crystal, symmetry, case, functional, remark, result, experiment
WCu₇, No. 225, -, r²SCAN, "doubtful: a missing or small moment may come from starting with too little spin, or none", density of states within about 0.2 eV of the Fermi level 0.960 states/eV per atom, -
Co₃Cu₂AgIn₂, No. 160, -, HSE, -, density of states within about 0.2 eV of the Fermi level 0.271 states/eV per atom; spin polarisation near the Fermi level -8.90 %; largest spin moment on one atom 1.986 μB, -
RhAlCu₂, No. 25, -, optPBE-vdW, -, density of states within about 0.2 eV of the Fermi level 0.427 states/eV per atom, -
ScNi₄In, No. 216, -, PBEsol+U, -, density of states within about 0.2 eV of the Fermi level 0.739 states/eV per atom, -
Ba2YZrO6, C2/m, +0.75% biaxial strain in the (010) plane, LDA, -, density of states within about 0.2 eV of the Fermi level 1.028 states/eV per atom, -
PbO2, Fm-3m, -, rev-vdW-DF2, -, density of states within about 0.2 eV of the Fermi level 0.327 states/eV per atom; mean Fermi velocity 2.051 10⁵ m/s, -
Pd₄Ag₅, No. 12, (001) in-plane biaxial strain of +1.5%, LDA, -, density of states within about 0.2 eV of the Fermi level 0.376 states/eV per atom, -
PdGeSe₄, No. 10, (100) in-plane biaxial strain of +3%, r²SCAN+D3(BJ), -, "density of states within about 0.2 eV of the Fermi level 0.198 states/eV per atom; energy relative to the unstrained cell 18.04 meV/atom; mean in-plane stress, positive in tension 4.187 GPa", -
Zr₆CrSb₂, No. 189, "ε = -1.5% along [11̄00], all other strain components zero", GGA-PBEsol, -, "density of states within about 0.2 eV of the Fermi level 0.871 states/eV per atom; energy relative to the unstrained cell 2.752 meV/atom; uniaxial stress, positive in tension -2.920 GPa", -
TiCoCu4, F-43m, -, r²SCAN, doubtful, density of states within about 0.2 eV of the Fermi level 0.704 states/eV per atom; spin polarisation near the Fermi level -15.27 %; largest spin moment on one atom 1.852 μB, -
Hf₂TiW₃C₂, No. 156, (0001) in-plane biaxial strain of +2.25%, vdW-DF-cx, -, density of states within about 0.2 eV of the Fermi level 0.990 states/eV per atom, -
Pt₂Ge, No. 194, -, vdW-DF-C09, -, density of states within about 0.2 eV of the Fermi level 0.480 states/eV per atom, -
WCo₇, No. 225, (001) in-plane biaxial strain of +1%, r²SCAN, -, "density of states within about 0.2 eV of the Fermi level 0.904 states/eV per atom; spin polarisation near the Fermi level -49.06 %; largest spin moment on one atom 2.127 μB; orbital moment of the most magnetic element 0.062 μB; energy relative to the unstrained cell 1.118 meV/atom; mean in-plane stress, positive in tension 1.649 GPa", -
CrFeIr₂, No. 47, -, GGA-PBEsol, doubtful: it relaxed to a cell whose proportions differ from the given one's by over 8%, density of states within about 0.2 eV of the Fermi level 0.999 states/eV per atom; mean Fermi velocity 3.401 10⁵ m/s; spin polarisation near the Fermi level -0.15 %; shear modulus (Hill average) 173.6 GPa; Young's modulus (Hill average) 431.0 GPa; largest spin moment on one atom 2.303 μB, -
ScCo₅, No. 191, -, LDA, -, density of states within about 0.2 eV of the Fermi level 1.809 states/eV per atom; spin polarisation near the Fermi level -54.51 %; largest spin moment on one atom 1.308 μB, -
TaMoNiAl, No. 216, -, r²SCAN, -, density of states within about 0.2 eV of the Fermi level 0.343 states/eV per atom; mean Fermi velocity 2.244 10⁵ m/s; shear modulus (Hill average) 79.21 GPa; Young's modulus (Hill average) 209.5 GPa; elastic constant C11 301.3 GPa; elastic constant C12 144.0 GPa, -
MnGaGe, No. 129, -, GGA-PBEsol, -, density of states within about 0.2 eV of the Fermi level 0.621 states/eV per atom; spin polarisation near the Fermi level -57.63 %; largest spin moment on one atom 1.715 μB, "ordered moment 1.66 μB (Cu2Sb type, for Mn, M(I) site)"
AuVS₂, No. 166, under 15 GPa pressure, SG4, -, density of states within about 0.2 eV of the Fermi level 0.359 states/eV per atom; mean Fermi velocity 4.113 10⁵ m/s, -
CuIn₂Bi, No. 160, -, r²SCAN, -, density of states within about 0.2 eV of the Fermi level 0.419 states/eV per atom; mean Fermi velocity 9.324 10⁵ m/s, -
SbAl₄N₂As₃, No. 119, -, HSE, doubtful, density of states within about 0.2 eV of the Fermi level 0.248 states/eV per atom, -
Fe₄PtPd, No. 216, uniaxially strained by -1% along [001], r²SCAN+rVV10, -, "density of states within about 0.2 eV of the Fermi level 0.481 states/eV per atom; spin polarisation near the Fermi level -53.17 %; largest spin moment on one atom 2.842 μB; energy relative to the unstrained cell 0.694 meV/atom; uniaxial stress, positive in tension -1.697 GPa", -
FeCoPt, P63/mmc, at 6 GPa, GGA-PBEsol, -, density of states within about 0.2 eV of the Fermi level 0.531 states/eV per atom; spin polarisation near the Fermi level -48.62 %; largest spin moment on one atom 2.745 μB; orbital moment of the most magnetic element 0.056 μB, -
Ni8Si, I4/mmm, -, GGA-PBEsol, -, density of states within about 0.2 eV of the Fermi level 1.232 states/eV per atom; spin polarisation near the Fermi level -45.27 %; shear modulus (Hill average) 96.91 GPa; Young's modulus (Hill average) 255.7 GPa; elastic constant C11 403.4 GPa; elastic constant C12 108.7 GPa, -
CaCrRh₂, No. 123, under 3 GPa pressure, r²SCAN, -, density of states within about 0.2 eV of the Fermi level 0.655 states/eV per atom; mean Fermi velocity 4.125 10⁵ m/s; spin polarisation near the Fermi level 32.17 %; largest spin moment on one atom 2.678 μB; orbital moment of the most magnetic element 0.012 μB, -